Calculated properties

Crystal; Case; Method; Remark; Result
gas-phase reaction ZrCp(NEt2)3 → ZrCp(NEt2)2 + NEt2; -; PBE0-D3(BJ); not checked against measurements; "bond-breaking enthalpy at 298 K 321.6 kJ mol⁻¹; entropy of reaction at 298 K and 1 bar 225 J/(mol K)"
gas-phase reaction HfCpCl3 → HfCpCl2 + Cl; -; ωB97M(2)//PBE0-D3(BJ); not checked against measurements; bond-breaking enthalpy at 298 K 489.0 kJ mol⁻¹
gas-phase reaction Se(tBu)2 → Se(tBu) + tBu; -; ωB97M(2)//PBE0-D3(BJ); -; bond-breaking enthalpy at 298 K 244.7 kJ mol⁻¹
gas-phase reaction Mg(dmap)2 → Mg(dmap) + dmap; dmap: 1-dimethylamino-2-propoxo; r2SCAN-D4//PBE0-D3(BJ); not checked against measurements; bond-breaking enthalpy at 298 K 445.5 kJ mol⁻¹
gas-phase reaction InCl2(NCO) → InCl2 + NCO; -; CCSD(T)//PBE0-D3(BJ); not checked against measurements; bond-breaking enthalpy at 298 K 342.1 kJ mol⁻¹
gas-phase reaction TiMe(NMe2)3 → Ti(NMe2)3 + Me; -; ωB97M-V//PBE0-D3(BJ); -; "bond-breaking enthalpy at 298 K 265.1 kJ mol⁻¹; Gibbs free energy change of the reaction at 298 K and 1 bar 218 kJ mol⁻¹; Gibbs free energy change of the reaction at 500 K and 1 bar 186 kJ mol⁻¹; Gibbs free energy change of the reaction at 700 K and 1 bar 155 kJ mol⁻¹"
gas-phase reaction InH2(NEt2) → InH(NEt2) + H; -; ωB97M(2)//PBE0-D3(BJ); not checked against measurements; bond-breaking enthalpy at 298 K 300.9 kJ mol⁻¹
gas-phase reaction W(iPr)F5 → WF5 + iPr; -; CCSD(T)//PBE0-D3(BJ); -; bond-breaking enthalpy at 298 K 189.5 kJ mol⁻¹
gas-phase reaction GeCl3(NSi2H6) → GeCl3 + NSi2H6; NSi2H6: disilylamido; CCSD(T)//PBE0-D3(BJ); not checked against measurements; bond-breaking enthalpy at 298 K 391.0 kJ mol⁻¹
gas-phase reaction Zr(iPr)Cl3 → ZrCl3 + iPr; -; r2SCAN-D4//PBE0-D3(BJ); not checked against measurements; bond-breaking enthalpy at 298 K 242.6 kJ mol⁻¹
gas-phase reaction MnCp(CO)2(PMe3) → MnCp(CO)(PMe3) + CO; -; PBE0-D3(BJ); this method missed its lab check; "bond-breaking enthalpy at 298 K 199.8 kJ mol⁻¹; entropy of reaction at 298 K and 1 bar 192 J/(mol K)"
gas-phase reaction AlBr3(PMe3) → AlBr3 + PMe3; -; r2SCAN-D4//PBE0-D3(BJ); this method missed its lab check; bond-breaking enthalpy at 298 K 156.4 kJ mol⁻¹
gas-phase reaction MoCl5(CO) → MoCl5 + CO; -; CCSD(T)//PBE0-D3(BJ); -; bond-breaking enthalpy at 298 K 28.0 kJ mol⁻¹
gas-phase reaction Se(tBu)Cl → SeCl + tBu; -; CCSD(T)//PBE0-D3(BJ); -; bond-breaking enthalpy at 298 K 258.5 kJ mol⁻¹
the gas-phase reaction HfCl(NMe2)3 → Hf(NMe2)3 + Cl; -; CCSD(T)//PBE0-D3(BJ); not checked against measurements; bond-breaking enthalpy at 298 K 543.3 kJ mol⁻¹
gas-phase reaction MoMeCl5 → MoCl5 + Me; -; PBE0-D3(BJ); -; "bond-breaking enthalpy at 298 K 44.1 kJ mol⁻¹; entropy of reaction at 298 K and 1 bar 160 J/(mol K)"
gas-phase reaction Co(vtms)(CO)2(NO) → Co(vtms)(CO)(NO) + CO; vtms: vinyltrimethylsilane; ωB97M(2)//PBE0-D3(BJ); "this method missed its lab check; the functionals disagree widely; far from the other functionals"; bond-breaking enthalpy at 298 K 184.6 kJ mol⁻¹
gas-phase reaction MgCpCl → MgCp + Cl; -; PBE0-D3(BJ); not checked against measurements; "bond-breaking enthalpy at 298 K 463.0 kJ mol⁻¹; entropy of reaction at 298 K and 1 bar 126 J/(mol K)"
gas-phase reaction Y(vinyl)3 → Y(vinyl)2 + vinyl; -; ωB97M(2)//PBE0-D3(BJ); not checked against measurements; bond-breaking enthalpy at 298 K 341.4 kJ mol⁻¹
gas-phase reaction TiCl3(OAc) → TiCl3 + OAc; -; ωB97M(2)//PBE0-D3(BJ); not checked against measurements; bond-breaking enthalpy at 298 K 400.6 kJ mol⁻¹
gas-phase reaction TaMeCl4 → TaMeCl3 + Cl; -; PBE0-D3(BJ); -; "bond-breaking enthalpy at 298 K 373.2 kJ mol⁻¹; entropy of reaction at 298 K and 1 bar 149 J/(mol K)"
the gas-phase reaction W(OEt)5 → W(OEt)4 + OEt; -; ωB97M-V//PBE0-D3(BJ); not checked against measurements; "bond-breaking enthalpy at 298 K 313.3 kJ mol⁻¹; Gibbs free energy change of the reaction at 298 K and 1 bar 254 kJ mol⁻¹; Gibbs free energy change of the reaction at 500 K and 1 bar 213 kJ mol⁻¹; Gibbs free energy change of the reaction at 700 K and 1 bar 173 kJ mol⁻¹"
gas-phase reaction Bi(CF3)3 → Bi(CF3)2 + CF3; -; PBE0-D3(BJ); not checked against measurements; "bond-breaking enthalpy at 298 K 185.8 kJ mol⁻¹; entropy of reaction at 298 K and 1 bar 185 J/(mol K)"
gas-phase reaction ZnH(OEt) → Zn(OEt) + H; -; ωB97M-V//PBE0-D3(BJ); -; "bond-breaking enthalpy at 298 K 343.3 kJ mol⁻¹; Gibbs free energy change of the reaction at 298 K and 1 bar 310 kJ mol⁻¹; Gibbs free energy change of the reaction at 500 K and 1 bar 286 kJ mol⁻¹; Gibbs free energy change of the reaction at 700 K and 1 bar 262 kJ mol⁻¹"
gas-phase reaction Ti(MeCp)F3 → Ti(MeCp)F2 + F; -; ωB97M-V//PBE0-D3(BJ); -; "bond-breaking enthalpy at 298 K 506.4 kJ mol⁻¹; Gibbs free energy change of the reaction at 298 K and 1 bar 461 kJ mol⁻¹; Gibbs free energy change of the reaction at 500 K and 1 bar 431 kJ mol⁻¹; Gibbs free energy change of the reaction at 700 K and 1 bar 401 kJ mol⁻¹"
gas-phase reaction InMe2 → InMe + Me; -; PBE0-D3(BJ); not checked against measurements; "bond-breaking enthalpy at 298 K 112.4 kJ mol⁻¹; entropy of reaction at 298 K and 1 bar 114 J/(mol K)"
the gas-phase reaction In(tBu)Cl2 → InCl2 + tBu; -; r2SCAN-D4//PBE0-D3(BJ); not checked against measurements; bond-breaking enthalpy at 298 K 188.8 kJ mol⁻¹
gas-phase reaction Cu(tfac)2 → Cu(tfac) + tfac; tfac: trifluoroacetylacetonato; ωB97M-V//PBE0-D3(BJ); not checked against measurements; "bond-breaking enthalpy at 298 K 297.9 kJ mol⁻¹; Gibbs free energy change of the reaction at 298 K and 1 bar 234 kJ mol⁻¹; Gibbs free energy change of the reaction at 500 K and 1 bar 189 kJ mol⁻¹; Gibbs free energy change of the reaction at 700 K and 1 bar 143 kJ mol⁻¹"
gas-phase reaction BF3(OH2) → BF3 + H2O; -; ωB97M-V//PBE0-D3(BJ); this method missed its lab check; "bond-breaking enthalpy at 298 K 33.8 kJ mol⁻¹; Gibbs free energy change of the reaction at 298 K and 1 bar -4 kJ mol⁻¹; Gibbs free energy change of the reaction at 500 K and 1 bar -30 kJ mol⁻¹; Gibbs free energy change of the reaction at 700 K and 1 bar -55 kJ mol⁻¹"
gas-phase reaction Zr(NH2)(NMe2)3 → Zr(NMe2)3 + NH2; -; ωB97M(2)//PBE0-D3(BJ); not checked against measurements; bond-breaking enthalpy at 298 K 419.5 kJ mol⁻¹
the gas-phase reaction Si(CH2SiMe3)(NMe2)3 → Si(NMe2)3 + CH2SiMe3; -; ωB97M(2)//PBE0-D3(BJ); -; bond-breaking enthalpy at 298 K 395.4 kJ mol⁻¹
gas-phase reaction Sn(NMe2)(OH)3 → Sn(OH)3 + NMe2; -; PBE0-D3(BJ); not checked against measurements; "bond-breaking enthalpy at 298 K 230.3 kJ mol⁻¹; entropy of reaction at 298 K and 1 bar 188 J/(mol K)"